- Zr₂PdAl₃ (R-3m), +1.5% [1-100] uniaxial strain: EAM (force field) (remark: doubtful: it relaxed to a cell whose proportions differ from the given one's by over 8%) strain-induced change in total energy 1.160 meV per atom, axial stress under uniaxial loading (tensile positive) 1.323 GPa
- AgHg2AlTe4 (I-42m): OFR2 harmonic average of the effective mass of holes over crystal directions 0.102 m_0